* diamond cubic Si, $\mathrm{Se_{Si}}$-$\mathrm{S_{Si}}$ associate, in its lowest form at each charge: HSE06 hybrid DFT relaxation volume of the defect with charge 0 3.0 Å³, formation energy sensitivity to equibiaxial tensile strain in the (001) plane for the defect with charge 0, ∂E$_{form}$/∂ε -23 meV/%, dE_f/dε for uniaxial stress ∥ [110] (ε > 0 in tension, q = 0, min. over orientations) -32 meV/%, maximum ∂E$_{form}$/∂ε over orientations, uniaxial tension along [110] with lateral relaxation, charge state 0 10 meV/%
* zincblende BN, $\mathrm{V_{B}}$-$\mathrm{Sn_{B}}$ associate, in the lowest form on its migration path: r2SCAN meta-GGA (remark: not checked against measurements) relaxation volume at charge -2, Fermi level at the top of the valence band 17.1 Å³, relaxation volume of the defect with charge -2, electron chemical potential at the CBM 16.0 Å³
* α-Al2O3 (R-3c), Ge on Al's site next to Hf on Al's site, in its lowest form at each charge: DD-r2SCAN (remark: not checked against measurements) relaxation volume at charge -1, Fermi level at the top of the valence band 23.0 Å³, relaxation volume of the defect with charge -1, electron chemical potential at the CBM 14.9 Å³
* 4H-SiC (P63mc), vacancy of Si next to interstitial H, in its lowest form at each charge: DD-r2SCAN (remark: not checked against measurements) relaxation volume of the defect with charge 0 3.9 Å³, formation energy sensitivity to equibiaxial tensile strain in the (001) plane for the defect with charge 0, ∂E$_{form}$/∂ε -89 meV/%, dE_f/dε for uniaxial stress ∥ [100] (ε > 0 in tension, q = 0, min. over orientations) -49 meV/%, maximum ∂E$_{form}$/∂ε over orientations, uniaxial tension along [100] with lateral relaxation, charge state 0 -28 meV/%
* wurtzite AlN (P63mc), Ti on Al's site next to Y on Al's site, in its lowest form at each charge: HSE06 hybrid DFT (remark: not checked against measurements) relaxation volume of the defect with charge 0 16.7 Å³, formation energy sensitivity to equibiaxial tensile strain in the (001) plane for the defect with charge 0, ∂E$_{form}$/∂ε -464 meV/%, dE_f/dε for uniaxial stress ∥ [100] (ε > 0 in tension, q = 0, min. over orientations) -176 meV/%, maximum ∂E$_{form}$/∂ε over orientations, uniaxial tension along [100] with lateral relaxation, charge state 0 -159 meV/%
* diamond (C), $\mathrm{N_{C}}$-$\mathrm{Mg_{C}}$ associate, in its lowest form at each charge: HSE06 hybrid DFT relaxation volume at charge -1, Fermi level at the top of the valence band 10.0 Å³, relaxation volume of the defect with charge -1, electron chemical potential at the CBM 9.2 Å³, linear strain dependence of the formation energy under in-plane biaxial tension on (001), defect charge -1, Fermi level pinned at the valence band edge -518 meV/%, strain derivative of the defect formation energy for uniaxial stress along [110] (tensile strain positive), charge state -1, E$_F$ at the VBM, minimum over defect orientations -259 meV/%, maximum strain derivative of the defect formation energy over orientations, uniaxial tension along [110], charge state -1, Fermi level at the VBM -253 meV/%
* HfSiO4 (I41/amd), Si on Hf's site next to a vacancy of O, in its lowest form at each charge: HSE06 hybrid DFT (remark: not checked against measurements) relaxation volume of the defect with charge 0 -8.3 Å³, formation energy sensitivity to equibiaxial tensile strain in the (001) plane for the defect with charge 0, ∂E$_{form}$/∂ε 285 meV/%, dE_f/dε for uniaxial stress ∥ [100] (ε > 0 in tension, q = 0, min. over orientations) 55 meV/%, maximum ∂E$_{form}$/∂ε over orientations, uniaxial tension along [100] with lateral relaxation, charge state 0 216 meV/%
* anatase TiO2 (I41/amd), interstitial N, in the lowest form on its migration path: r2SCAN meta-GGA (remark: not checked against measurements) relaxation volume at charge -1, Fermi level at the top of the valence band 3.5 Å³, relaxation volume of the defect with charge -1, electron chemical potential at the CBM 4.1 Å³
* zincblende AlAs, $\mathrm{He_{i}}$ center, in the lowest form on its migration path: DFT (PBEsol) (remark: not checked against measurements) relaxation volume of the defect with charge 0 3.7 Å³
* W (No. 223), diffusion of interstitial P, at the highest saddle for diffusion in three dimensions, P next to 5 W: r2SCAN meta-GGA (remark: rough, from a coarse k-mesh) defect relaxation volume 17.4 Å³
* Al$_3$Ni$_2$ (No. 164), $\mathrm{P_{i}}$ center, most stable site, P takes a site of Al and pushes that atom out, P next to 6 Ni and 4 Al, host Al displaced off the lattice sites: r2SCAN meta-GGA (remark: rough, from a coarse k-mesh) defect relaxation volume 4.2 Å³
* wurtzite GaN, $\mathrm{Li_{Ga}}$-$\mathrm{Ge_{Ga}}$ associate, in its lowest form at each charge: HSE06 hybrid DFT (remark: not checked against measurements) relaxation volume at charge +1, Fermi level at the top of the valence band 2.5 Å³, relaxation volume of the defect with charge +1, electron chemical potential at the CBM 8.6 Å³, linear strain dependence of the formation energy under in-plane biaxial tension on (001), defect charge +1, Fermi level pinned at the valence band edge -97 meV/%, strain derivative of the defect formation energy for uniaxial stress along [100] (tensile strain positive), charge state +1, E$_F$ at the VBM, minimum over defect orientations -50 meV/%, maximum strain derivative of the defect formation energy over orientations, uniaxial tension along [100], charge state +1, Fermi level at the VBM -10 meV/%
* MgO (No. 225), $\mathrm{Ti_{Mg}}$-$\mathrm{Sc_{Mg}}$ associate, in its lowest form at each charge: DD-r2SCAN (remark: not checked against measurements) relaxation volume at charge +1, Fermi level at the top of the valence band 8.2 Å³, relaxation volume of the defect with charge +1, electron chemical potential at the CBM 18.6 Å³
* alpha-quartz SiO2 (P3221), S on O's site next to Sn on Si's site, in its lowest form at each charge: DD-r2SCAN (remark: not checked against measurements) relaxation volume at charge -1, Fermi level at the top of the valence band 52.1 Å³, relaxation volume of the defect with charge -1, electron chemical potential at the CBM 31.5 Å³
* zincblende GaP (No. 216), $\mathrm{Ru_{Ga}}$ center, in its lowest form at each charge: HSE06 hybrid DFT (remark: the spin is unsure; not checked against measurements) relaxation volume at charge -1, Fermi level at the top of the valence band -3.6 Å³, relaxation volume of the defect with charge -1, electron chemical potential at the CBM -0.4 Å³, linear strain dependence of the formation energy under in-plane biaxial tension on (001), defect charge -1, Fermi level pinned at the valence band edge 23 meV/%, strain derivative of the defect formation energy for uniaxial stress along [110] (tensile strain positive), charge state -1, E$_F$ at the VBM, minimum over defect orientations -11 meV/%, maximum strain derivative of the defect formation energy over orientations, uniaxial tension along [110], charge state -1, Fermi level at the VBM 33 meV/%
* cubic BAs, $\mathrm{Sc_{B}}$ center, in its lowest form at each charge: r2SCAN meta-GGA (remark: not checked against measurements) relaxation volume of the defect with charge 0 18.8 Å³, formation energy sensitivity to equibiaxial tensile strain in the (001) plane for the defect with charge 0, ∂E$_{form}$/∂ε -254 meV/%, dE_f/dε for uniaxial stress ∥ [110] (ε > 0 in tension, q = 0, min. over orientations) -204 meV/%, maximum ∂E$_{form}$/∂ε over orientations, uniaxial tension along [110] with lateral relaxation, charge state 0 -47 meV/%
* fluorite CaF$_2$, $\mathrm{Si_{i}}$ center, in the lowest form on its migration path: DFT (PBEsol) (remark: a rival form or path lies close; not checked against measurements) relaxation volume of the defect with charge 0 31.2 Å³
* ZrSiO4 (I41/amd), La on Zr's site next to interstitial H, in its lowest form at each charge: DD-r2SCAN (remark: not checked against measurements) relaxation volume of the defect with charge 0 18.9 Å³, formation energy sensitivity to equibiaxial tensile strain in the (001) plane for the defect with charge 0, ∂E$_{form}$/∂ε -405 meV/%, dE_f/dε for uniaxial stress ∥ [100] (ε > 0 in tension, q = 0, min. over orientations) -228 meV/%, maximum ∂E$_{form}$/∂ε over orientations, uniaxial tension along [100] with lateral relaxation, charge state 0 -157 meV/%
* ZnTe (F-43m), P on Te's site, in its lowest form at each charge: r2SCAN meta-GGA (remark: not checked against measurements) relaxation volume at charge -1, Fermi level at the top of the valence band -21.5 Å³, relaxation volume of the defect with charge -1, electron chemical potential at the CBM -37.7 Å³, linear strain dependence of the formation energy under in-plane biaxial tension on (001), defect charge -1, Fermi level pinned at the valence band edge 61 meV/%, strain derivative of the defect formation energy under uniaxial tension along [110], charge state -1, Fermi level at the VBM 30 meV/%
* cubic InP (No. 216), $\mathrm{Sn_{In}}$-$\mathrm{O_{P}}$ associate, in its lowest form at each charge: r2SCAN meta-GGA (remark: the pair may not be bound) relaxation volume at charge +2, Fermi level at the top of the valence band -7.5 Å³, relaxation volume of the defect with charge +2, electron chemical potential at the CBM 19.9 Å³, min. slope of formation energy vs. (001) biaxial tensile strain across orientational variants of the defect, q = +2, E$_F$ = VBM 16 meV/%, upper bound over defect orientations of the formation energy change per unit tensile biaxial strain in the (001) plane, charge +2, Fermi level at VBM 35 meV/%, strain derivative of the defect formation energy for uniaxial stress along [110] (tensile strain positive), charge state +2, E$_F$ at the VBM, minimum over defect orientations -17 meV/%, maximum strain derivative of the defect formation energy over orientations, uniaxial tension along [110], charge state +2, Fermi level at the VBM 40 meV/%
* rhombohedral LaAlO3 (R-3c), Si on Al's site next to a vacancy of La, in its lowest form at each charge: DD-r2SCAN (remark: rough, as the host's stress is far from linear; not checked against measurements) relaxation volume at charge -2, Fermi level at the top of the valence band -6.6 Å³, relaxation volume of the defect with charge -2, electron chemical potential at the CBM -4.0 Å³, linear strain dependence of the formation energy under in-plane biaxial tension on (001), defect charge -2, Fermi level pinned at the valence band edge 208 meV/%, strain derivative of the defect formation energy under uniaxial tension along [100], charge state -2, Fermi level at the VBM 49 meV/%
* zincblende CdTe (No. 216), $\mathrm{W_{Cd}}$ center, in its lowest form at each charge: HSE06 hybrid DFT (remark: not checked against measurements) relaxation volume at charge +2, Fermi level at the top of the valence band 7.5 Å³, relaxation volume of the defect with charge +2, electron chemical potential at the CBM 35.0 Å³, linear strain dependence of the formation energy under in-plane biaxial tension on (001), defect charge +2, Fermi level pinned at the valence band edge -13 meV/%, strain derivative of the defect formation energy under uniaxial tension along [110], charge state +2, Fermi level at the VBM -6 meV/%
* NiSi$_2$ (No. 225), $\mathrm{F_{i}}$ center, most stable site, F next to 8 Si and 6 Ni: r2SCAN meta-GGA (remark: rough, from a coarse k-mesh) defect relaxation volume 5.7 Å³
* Al5W (P6322), interstitial N next to a vacancy of Al, vacancy on the 2d Al site: r2SCAN meta-GGA (remark: probably only metastable against splitting into two defects) defect relaxation volume (216-site supercell) 2.0 Å³, shortest defect–Al distance 1.90 angstrom, distance from the N defect atom to the center of the vacant site 2.13 angstrom